* diamond(111), with one H on each top C atom, after replacing 13.7 H per nm² by Cl, 0.88 nm² surface cell: r²SCAN+rVV10 (remark: from a provisional projection; this coverage is unstable against its neighbours, or a lower structure was missed) mean ICOHP of the intact back bonds to C before the modification (surface C bonded to 1 Cl of the added atoms) -10.78 eV, mean ICOHP of the intact back bonds to C after the modification (surface C bonded to 1 Cl of the added atoms) -10.69 eV